Computed values

Crystal & Case & Functional & Remark & IR intensity per cell summed over both in-plane directions [km/mol] \\
\hline
hydroxylated (101) face of α-cristobalite SiO₂ with 4.9 OH nm⁻² present as single silanols & band of the rock of CH2 bonded to C and N (mixed with the rock of CH3 bonded to C; the higher in wavenumber of 2 such; one mode per cell) at the reacting site after the step O-SiMe3* + SiH2(NEt2)2 → O-SiH2(NEt2)* + SiMe3(NEt2) (earlier: SiMe3(NMe2) binds at O-H and loses NMe2 as HNMe2), 1.6 nm² cell & PBEsol & not checked against measurements; the product may have lower forms; rough, from few k-points & 27 \\